Computed values

Within WC, SmCrGe3 (P63/mmc) is found to have a density of electronic states g(E) within roughly 0.2 eV on either side of the Fermi level of 2.104 states/eV per atom, a spin polarisation in the vicinity of the Fermi level of 87.48 % and a largest on-site spin moment of 5.502 μB. Pt4Si3Ge (Pm) (ε_biax = -3% in the (001) plane) was studied in PBE, where its density of electronic states g(E) within roughly 0.2 eV on either side of the Fermi level equals 0.255 states/eV per atom, its energy difference ΔE with respect to the unstrained lattice equals 22.93 meV/atom and its mean in-plane normal stress in the tension-positive convention equals -7.882 GPa. Within PBEsol, CaLi2Si2 (I4/mmm) (external pressure of 6 GPa) is found to have a density of electronic states g(E) within roughly 0.2 eV on either side of the Fermi level of 0.281 states/eV per atom. Within LDA, TiW2CN2 (P-6m2) is found to have a density of electronic states g(E) within roughly 0.2 eV on either side of the Fermi level of 0.254 states/eV per atom. Within PBE, Nb2CIn MAX phase is found to have a density of electronic states g(E) within roughly 0.2 eV on either side of the Fermi level of 0.462 states/eV per atom. Within r2SCAN, RuNbO4 (Cmmm) (+2.4% biaxial strain in the (001) plane) is found to have a density of electronic states g(E) within roughly 0.2 eV on either side of the Fermi level of 0.354 states/eV per atom, a spin polarisation in the vicinity of the Fermi level of -68.88 % and a largest on-site spin moment of 1.034 μB. Within LDA, ZrMoN2 (P-6m2) (ε_biax = -0.75% in the (0001) plane) is found to have a density of electronic states g(E) within roughly 0.2 eV on either side of the Fermi level of 0.265 states/eV per atom. WC-type HfN was studied in LDA, where its density of electronic states g(E) within roughly 0.2 eV on either side of the Fermi level equals 0.744 states/eV per atom and its mean carrier speed at the Fermi energy equals 3.500 10⁵ m/s.